DFT results

CuInS₂ (copper indium disulfide) (Pnma) was studied in DFT-r2SCAN, where its ⟨q_Bader⟩(Cu) equals 0.50 e, its ⟨q_Bader⟩(In) equals 1.42 e and its ⟨q_Bader⟩(S) equals -0.96 e.
Within r²SCAN+rVV10, Sr₃Sn₂Bi₄ (C2/c) is found to have a ⟨q_Bader⟩(Sr) of 1.40 e, a ⟨q_Bader⟩(Sn) of -0.22 e and a ⟨q_Bader⟩(Bi) of -0.94 e.
Within DFT-r2SCAN, Ba₄SrAu₂ (Ima2) is found to have a ⟨q_Bader⟩(Ba) of 0.80 e, a ⟨q_Bader⟩(Sr) of 0.41 e and a ⟨q_Bader⟩(Au) of -1.80 e.
Y₃Ag₄AlS₈ (C2/m) was studied in r²SCAN+rVV10, where its ⟨q_Bader⟩(Ag) equals 0.48 e, its ⟨q_Bader⟩(Y) equals 2.02 e, its ⟨q_Bader⟩(Al) equals 2.30 e and its ⟨q_Bader⟩(S) equals -1.28 e.
FeRh₆Ga (C2/m) was studied in DFT-r2SCAN, where its ⟨q_Bader⟩(Fe) equals 0.75 e, its ⟨q_Bader⟩(Rh) equals -0.23 e and its ⟨q_Bader⟩(Ga) equals 0.64 e.
Within r²SCAN+rVV10, Ca₂Ag₂US₆ (C2/m) is found to have a ⟨q_Bader⟩(Ag) of 0.46 e, a ⟨q_Bader⟩(Ca) of 1.52 e, a ⟨q_Bader⟩(U) of 2.17 e and a ⟨q_Bader⟩(S) of -1.02 e.
Li₄SrCaSi₂O₈ (Pbcm) was studied in DFT-r2SCAN, where its ⟨q_Bader⟩(Li) equals 0.89 e, its ⟨q_Bader⟩(Sr) equals 1.62 e, its ⟨q_Bader⟩(Ca) equals 1.61 e, its ⟨q_Bader⟩(Si) equals 3.30 e and its ⟨q_Bader⟩(O) equals -1.67 e.
Within DFT-r2SCAN, TaNb₄Zn (P4/mmm) is found to have a ⟨q_Bader⟩(Ta) of -0.04 e, a ⟨q_Bader⟩(Nb) of 0.19 e and a ⟨q_Bader⟩(Zn) of -0.71 e.
Within DFT-r2SCAN, VRe₂Se₄ (P1) is found to have a ⟨q_Bader⟩(V) of 1.25 e, a ⟨q_Bader⟩(Re) of 0.57 e and a ⟨q_Bader⟩(Se) of -0.60 e.
Sr₂MgCu₂ (P4/mbm) was studied in DFT-r2SCAN, where its ⟨q_Bader⟩(Sr) equals 1.24 e, its ⟨q_Bader⟩(Mg) equals 0.23 e and its ⟨q_Bader⟩(Cu) equals -1.36 e.
Cs₂LiCrH₆ (P-3m1) was studied in DFT-r2SCAN, where its ⟨q_Bader⟩(Cs) equals 0.81 e, its ⟨q_Bader⟩(Li) equals 0.87 e, its ⟨q_Bader⟩(Cr) equals 1.22 e and its ⟨q_Bader⟩(H) equals -0.62 e.
CdAl₄As₄Se (R3m) was studied in DFT-r2SCAN, where its ⟨q_Bader⟩(Cd) equals 0.72 e, its ⟨q_Bader⟩(Al) equals 2.08 e, its ⟨q_Bader⟩(As) equals -1.99 e and its ⟨q_Bader⟩(Se) equals -1.09 e.
Within DFT-r2SCAN, CaCu₂As₂ (I4/mmm) is found to have a ⟨q_Bader⟩(Ca) of 1.45 e, a ⟨q_Bader⟩(Cu) of 0.12 e and a ⟨q_Bader⟩(As) of -0.85 e.
MgW₄O₁₂ (P1) was studied in r²SCAN+U, where its ⟨q_Bader⟩(Mg) equals 1.78 e, its ⟨q_Bader⟩(W) equals 3.09 e and its ⟨q_Bader⟩(O) equals -1.18 e.
Within r²SCAN+U, La2MnCrO6 (P-1) is found to have a ⟨q_Bader⟩(La) of 2.15 e, a ⟨q_Bader⟩(Mn) of 1.82 e, a ⟨q_Bader⟩(Cr) of 1.85 e and a ⟨q_Bader⟩(O) of -1.33 e.
Y₂Ag₃ScTe₆ (C2/m) was studied in r²SCAN+rVV10, where its ⟨q_Bader⟩(Ag) equals 0.28 e, its ⟨q_Bader⟩(Y) equals 1.84 e, its ⟨q_Bader⟩(Sc) equals 1.69 e and its ⟨q_Bader⟩(Te) equals -1.03 e.
Within r²SCAN+rVV10, Cd(SeH)Br (C2/m) is found to have a ⟨q_Bader⟩(Cd) of 0.91 e, a ⟨q_Bader⟩(H) of -0.07 e, a ⟨q_Bader⟩(Se) of -0.27 e and a ⟨q_Bader⟩(Br) of -0.57 e.
PbBrCl₅ (C2/c) was studied in r²SCAN+rVV10, where its ⟨q_Bader⟩(Pb) equals 1.69 e, its ⟨q_Bader⟩(Br) equals 0.20 e and its ⟨q_Bader⟩(Cl) equals -0.38 e.
Within r²SCAN+rVV10, La₂CdCl₈ (C2/m) is found to have a ⟨q_Bader⟩(La) of 2.11 e, a ⟨q_Bader⟩(Cd) of 1.23 e and a ⟨q_Bader⟩(Cl) of -0.68 e.
Sr₅In₉ (R-3m) was studied in DFT-r2SCAN, where its ⟨q_Bader⟩(Sr) equals 1.30 e and its ⟨q_Bader⟩(In) equals -0.72 e.
C₃₀H₃₄ (P-1) was studied in r²SCAN+rVV10, where its ⟨q_Bader⟩(C) equals -0.01 e and its ⟨q_Bader⟩(H) equals 0.01 e.
Within DFT-r2SCAN, Zr₂GaSi (P2₁/m) is found to have a ⟨q_Bader⟩(Zr) of 1.35 e, a ⟨q_Bader⟩(Ga) of -1.15 e and a ⟨q_Bader⟩(Si) of -1.55 e.
Within r²SCAN+rVV10, Sr₆IrPt (Amm2) is found to have a ⟨q_Bader⟩(Sr) of 0.88 e, a ⟨q_Bader⟩(Ir) of -2.77 e and a ⟨q_Bader⟩(Pt) of -2.51 e.
Ni₂Si₃ (P6₃/mmc) was studied in DFT-r2SCAN, where its ⟨q_Bader⟩(Ni) equals -0.79 e and its ⟨q_Bader⟩(Si) equals 0.53 e.
Within DFT-r2SCAN, Li6WAs4 (P63mc) is found to have a ⟨q_Bader⟩(Li) of 0.88 e, a ⟨q_Bader⟩(W) of 0.76 e and a ⟨q_Bader⟩(As) of -1.50 e.
Rb₂NaYbBr₆ (Fm-3m) was studied in r²SCAN+rVV10, where its ⟨q_Bader⟩(Rb) equals 0.89 e, its ⟨q_Bader⟩(Na) equals 0.87 e, its ⟨q_Bader⟩(Yb) equals 1.94 e and its ⟨q_Bader⟩(Br) equals -0.76 e.
Within r²SCAN+rVV10, SrCaTe₂ (R-3m) is found to have a ⟨q_Bader⟩(Sr) of 1.48 e, a ⟨q_Bader⟩(Ca) of 1.49 e and a ⟨q_Bader⟩(Te) of -1.48 e.
Within DFT-r2SCAN, Ag₄Au₅Al (P4/mmm) is found to have a ⟨q_Bader⟩(Ag) of 0.21 e, a ⟨q_Bader⟩(Au) of -0.57 e and a ⟨q_Bader⟩(Al) of 2.01 e.
Within DFT-r2SCAN, Y₂Zr₂N₃ (C2/m) is found to have a ⟨q_Bader⟩(Y) of 1.70 e, a ⟨q_Bader⟩(Zr) of 1.28 e and a ⟨q_Bader⟩(N) of -1.99 e.
LiAc₃V₂O₉ (C2) was studied in r²SCAN+U, where its ⟨q_Bader⟩(Li) equals 0.90 e, its ⟨q_Bader⟩(Ac) equals 2.29 e, its ⟨q_Bader⟩(V) equals 2.16 e and its ⟨q_Bader⟩(O) equals -1.34 e.
Within DFT-r2SCAN, YSc₂Sn (P4/mmm) is found to have a ⟨q_Bader⟩(Y) of 1.00 e, a ⟨q_Bader⟩(Sc) of 0.69 e and a ⟨q_Bader⟩(Sn) of -2.38 e.
Y₄PtTeSe₂ (P2/m) was studied in r²SCAN+rVV10, where its ⟨q_Bader⟩(Y) equals 1.75 e, its ⟨q_Bader⟩(Pt) equals -2.41 e, its ⟨q_Bader⟩(Te) equals -1.48 e and its ⟨q_Bader⟩(Se) equals -1.54 e.